Calculated properties

When As on Se's site in zinc-blende BeSe (space group F-43m) is calculated with HSE06 (remark: further charges may be stable), the charge-state transition level (0/-1) referenced to the VBM is 1.00 eV and the charge-state transition level (0/-1) under the CBM is 2.50 eV.
We ran DD-RSH-CAM on an antimony vacancy in Mg2InSbN4 (space group No. 31) (remark: further charges may be stable) and found that its charge-state transition level (+3/+2) referenced to the VBM is 1.45 eV, its charge-state transition level (+3/+2) under the CBM is 1.24 eV, its charge-state transition level (+2/+1) referenced to the VBM is 1.75 eV, its charge-state transition level (+2/+1) under the CBM is 0.95 eV, its charge-state transition level (+1/0) referenced to the VBM is 2.67 eV and its charge-state transition level (+1/0) under the CBM is 0.03 eV.
When an interstitial hydrogen atom in Lu6WO12 (space group No. 148) is calculated with HSE06, the charge-state transition level (+1/0) referenced to the VBM is 3.46 eV, the charge-state transition level (+1/0) under the CBM is 0.86 eV, the charge-state transition level (0/-1) referenced to the VBM is 3.73 eV and the charge-state transition level (0/-1) under the CBM is 0.59 eV.
We ran r2SCAN on a hydrogen–fluorine defect pair (H_i–F_i) in monoclinic hafnia (space group No. 14) (remark: F_i–H_i can rearrange into a lower defect) and found that its charge-state transition level (+1/0) referenced to the VBM is 0.32 eV and its charge-state transition level (0/-2) referenced to the VBM is 3.63 eV.